Simulation summary

[r2SCAN+rVV10] a free-standing (101) film of 6 cation layers cut from anatase (I41/amd) TiO2, 2×1 cell, bare, doped with 2 Gd for Ti and 1 O vacancy per 39 Å² cell, dopants in the middle layers (remark: not checked against measurements): average effective coordination number of Gd = 5.55, average Gd–ligand distance in the first coordination shell = 2.272 angstrom, average q_Bader(Gd) = 2.15 e, min. Gd–Gd pair distance = 3.52 angstrom, shortest Gd–vacancy distance d(Gd–V_O) = 0.90 angstrom, mean bond-vector change far from the dopant atoms = 0.06 angstrom